DFT results

Σ13 (431)[-111] symmetric tilt grain boundary in fluorite NiSi2
functional: RPBE
remark: not checked against measurements
grain boundary energy: 0.850 J/m²

(325̄2) twin boundary in WC-type TaN
functional: PBEsol
remark: not checked against measurements
grain boundary energy: 2.824 J/m²